Calculations on TiSnO4 (P-42_1m, tetragonal) with hybrid DFT (HSE06) yield a calculated minimum direct band gap of 3.49 eV.
Calculations on monoclinic LaBO3 with hybrid DFT (HSE06) yield a calculated minimum direct band gap of 6.55 eV and a calculated E_g (with SOC) of 6.24 eV.
Calculations on TeF4 (P2_12_12_1, orthorhombic) with hybrid DFT (HSE06) yield a calculated minimum direct band gap of 5.88 eV.
With hybrid DFT (HSE06), we obtain for Li4Ca(BO3)2 (Pnnm, orthorhombic) a calculated minimum direct band gap of 6.66 eV, a volumetric mass density of 2.39 g/cm3 and a formation energy ΔE_cp relative to the most competing phases of -11 meV per atom.